Computed values

## gaseous ZrCl4(AsH3), name: (arsine)tetrachlorozirconium
ωB97M-V//ωB97X-D3(BJ) results
Cl 3p contribution to the orbital from which the electron is removed in vertical ionisation: 48 %
As 4p contribution to the orbital from which the electron is removed in vertical ionisation: 34 %
As 4s contribution to the orbital from which the electron is removed in vertical ionisation: 8 %
H 1s contribution to the orbital from which the electron is removed in vertical ionisation: 7 %
r_rms (ionized orbital, vertical ionization): 2.5 Å

## quartz (SiO₂) in #154, interstitial C, net spin 0 μB at charge 0 and 1 μB at charge -1
HSE06 + one-dimensional multiphonon theory results
remark: one vibration describes it poorly; such values missed their lab check badly, and real capture can be far faster
σn(T = 300 K) for direct multiphonon capture of an electron at a defect of charge 0: 1.1e-18 cm²
σn(T = 150 K) for direct multiphonon capture of an electron at a defect of charge 0: 1.3e-18 cm²
σn(T = 450 K) for direct multiphonon capture of an electron at a defect of charge 0: 1.1e-18 cm²
electron capture coefficient Cn at 300 K by direct multiphonon capture, initial charge state 0: 1.8e-11 cm³/s
activation energy of the electron capture cross-section near 300 K, charge state 0: 0.00 eV